| crystal | symmetry | system | theory | remark | result |
|---|---|---|---|---|---|
| bare RuAl (110) substrate | - | Cl atom (bonded to Mo) of intact adsorbed MoCl5, coverage 1.00 per nm² | RPBE ΔSCF on r²SCAN+rVV10 geometries | its lab check passed, but had no case like this; at best metastable, as a reacted form is lower; a charge-transfer final state, so the main line may lie higher | Cl 2p3/2 core-electron binding energy (CEBE) from EF on a scale anchored to one measured line 197.13 eV |
| bixbyite In2O3 | Ia-3 | interstitial O, charge +1, spin 1/2, about C1 symmetry, nucleus: In with 6 O at 2.12 to 2.24 Å, 4.62 Å from the atom with the most spin | DFT-HSE06 | - | ¹¹⁵In nuclear quadrupole coupling constant 145 MHz; EFG asymmetry parameter η 0.74; atomic spin population (Voronoi partitioning) 0.000 electrons |
| zirconium diboride (ZrB2) | P6/mmm | Co-on-Zr substitution, rich limits set by the pure elements or spontaneous vacancies, ignoring other compounds | PBEsol on r²SCAN geometries | not checked against measurements; may not be converged with the cell's size | Co impurity formation energy in the Zr-rich limit, referenced to bulk Co 4.90 eV; Co impurity formation energy in the B-rich limit, referenced to bulk Co 1.65 eV |
| polar orthorhombic (Pca21) HfO2 with Sn on 6.25% of the cation sites | - | stress-free, one quasi-random Hf30Sn2O64 cell | DFT-HSE06 | not checked against measurements | a-axis lattice parameter 5.256 Å; b-axis lattice constant 5.030 Å; c 5.064 Å |
| gaseous MoCl2(NH2)⁺ | - | cation of: amidodichloromolybdenum | ωB97M-V//ωB97X-D3(BJ) | - | GS spin multiplicity 3 |
| silicon (Si) | Fd-3m | in compression along [110], other stresses relaxed | RPBE | not checked against measurements | theoretical compressive strength at the first true-stress peak 21.5 GPa; compressive engineering strain at peak stress 14 % |
| Si3Ge (P-4m2) with Bi on 2.08% of the Si sites (7.5×10²⁰ cm⁻³) | - | ordered alloy, periodic array of neutral dopants, site beside 2 Si and 2 Ge, at the undoped r2SCAN lattice, a competing form, moved to the site beside 4 Si, site symmetry -42m | DFT-r2SCAN | not checked against measurements | energy relative to the preferred form with site symmetry mm2 0.14 eV; avg. NN bond length at the Bi atom 2.632 Å; distance of Bi from the ideal lattice position 0.00 Å |
| InAs(110) clean surface | - | reaction Al (adatom) + In (top layer) → Al (top layer) + In (adatom) (an adatom's exchange into the top layer), 1.57 nm² cell | rev-vdW-DF2//r²SCAN+rVV10 | not checked against measurements; its electronic state is in doubt | energy barrier 0.59 eV; activation energy of the reverse reaction 1.41 eV |
| substitutional C at the Si site 2.6 Å below the Si-terminated (011) surface of MnP-type RhSi | - | axes b < a < c | rev-vdW-DF2 | this method missed its lab check on pure metals | substitution energy of C for Si (C referenced to gas-phase CH4 minus 2 H2, Si to solid Si) 4.47 eV; E_seg (vs. equivalent site 4.2 Å deep, negative when this site is preferred) -0.41 eV |
| gaseous Si(NH2)(NMe2)2 | - | name: amidobis(dimethylamido)silicon | ωB97X-D3(BJ) | - | ZPE 5.235 eV |
| α-quartz silica | P3221 | complex formed by an As-on-Si substitution and a H interstitial defect, charge +1, spin 1/2, about C1 symmetry | DFT-HSE06 | this charge is never the stable one | integrated spin density summed over all As sites 0.40 electrons; integrated spin density summed over all H sites 0.01 electrons; integrated spin density summed over all O sites 0.58 electrons; integrated spin density summed over all Si sites 0.01 electrons |
| aqueous cleavage of the Si-Si bond of Si(SiH3)(CH3)(OH)-SiH3 (a cluster model of silicon with carbon) by F⁻ | - | 3 further explicit waters, etchant at 1 mol/L, associative path | ωB97M-V/SMD//B3LYP-D4 | this method missed its lab check | effective activation Gibbs energy at 25 °C (maximum rise above the lowest preceding minimum, reactants included) 58.1 kJ mol⁻¹; log10 of the pseudo-first-order Eyring rate constant per bond in s⁻¹ at 25 °C and 1 mol/L etchant 2.6; decimal logarithm of the second-order Eyring rate coefficient per bond in dm³ mol⁻¹ s⁻¹ at 25 °C and infinite dilution 2.6 |